r2SCAN+U, with PBEsol+U's ε∞ gives Zn2CoTeO6 in C2/c a static k value of 11.0.